DFT results

| compound | space group | system | theory | V/N [Å^3/atom] |
|---|---|---|---|---|
| LiZrRhSn | F-43m | - | r2SCAN | 17 |
| MgZn4STe4 | I-4m2 | +1.5% uniaxial strain along [110] | HSE06 | 28 |
| Ni7AlGe2 | I4/mmm | +1.5% biaxial strain in the (001) plane | MACE-MPA-0 (machine-learned potential) | 13 |
| SrAuZn2Ga | I4mm | - | r2SCAN | 21 |
| NaScAs2O7 | C2 | -1% biaxial strain in the (001) plane | HSE06 | 13 |
| Sc4PSeS2 | P2/m | +1% biaxial strain in the (100) plane | r2SCAN | 19 |
| CuCaAlSe3 | Cm | - | r2SCAN | 25 |
| HfNi2Si2 | I4/mmm | +1.5% uniaxial strain along [100] | vdW-DF2 | 14 |